Calculated properties

formula & symmetry & functional & remark & energy relative to the P213 structure [meV/atom] \\
\hline
FeSi & Fm-3m & GGA-PBE & not the ground state; doubtful: it includes the strain energy of another functional's geometry & 771.9 \\
CoSi & P6_3/mmc & revPBE & doubtful: it includes the strain energy of another functional's geometry & 241.2 \\